compound	space group	method	volume [Å³ per atom]
In2WO6	P-31m	DFT (PBEsol)	11.8
ordered ZnS₀.₂₅Se₀.₂₅Te₀.₅	P3m1	DFT (r2SCAN)	24.8